Formula & Symmetry & System & Functional & Result \\
\hline
tetragonal Hg$_2$ZnBeS$_4$ & I$\bar{4}$, no. 82 & - & DFT-r2SCAN & atomic volume 20.8 A^3/atom \\
CsTi3Sn2Sb3 & P6/mmm & - & r²SCAN+rVV10 & shear modulus 24 GPa; Young modulus 60 GPa \\
Sc2WRe5N12 & Amm2 & - & DFT-r2SCAN & bulk elastic modulus 216 GPa \\
triclinic CdGe$_3$O$_7$ & P$\bar{1}$, no. 2 & - & DFT-r2SCAN & formation enthalpy -1.63 eV per atom \\
cubic TiSiO$_4$ & F$\bar{4}$3m, no. 216 & - & DFT-r2SCAN & formation enthalpy -3.09 eV per atom \\
triclinic Ti$_2$Sb$_3$S$_4$ & P$\bar{1}$, no. 2 & - & r²SCAN+D3 & formation enthalpy -0.98 eV per atom \\
η-Ti$_4$Ni$_2$N & - & - & DFT-r2SCAN & net magnetic moment μ 0.00 μB per atom \\
monoclinic Zn$_{12}$ScHfTi$_4$O$_7$N$_{11}$ & Pc, no. 7 & - & DFT-r2SCAN & formation enthalpy -1.33 eV per atom \\
cubic perovskite CsMgF$_3$ & - & - & DFT-r2SCAN & net magnetic moment μ 0.00 μB per atom \\
(210) tetragonal MgMnHfO$_4$ surface & P4$_1$22, no. 91 & - & r²SCAN+U & surface energy 1.49 J/m2 \\
CaPd5Zn2 & I4/mmm & - & DFT-r2SCAN & net magnetic moment μ 0.00 μB per atom \\
monoclinic PbZrO$_3$ & P2$_1$/c, no. 14 & - & DFT-HSE06 & calculated electronic band gap 3.72 eV \\
tetragonal Cd$_4$BeTe$_5$ & I$\bar{4}$, no. 82 & - & DD-RSH-CAM with spin-orbit coupling & calculated electronic band gap 2.04 eV \\
Dy16O23(O2) & P1 & (-131) surface & DFT-r2SCAN & surface energy 1.10 J/m2 \\
tetragonal NbVO$_5$ & P4/n, no. 85 & - & DFT-r2SCAN & mass density 4.03 g cm⁻³; E$_{compound}$ − E$_{competing}$ phases 7 meV atom⁻¹; cohesion energy 6.33 eV per atom \\
orthorhombic KLiO & Cmce, no. 64 & - & DFT-HSE06 & calculated minimum direct band gap 4.00 eV; mass density 2.33 g cm⁻³ \\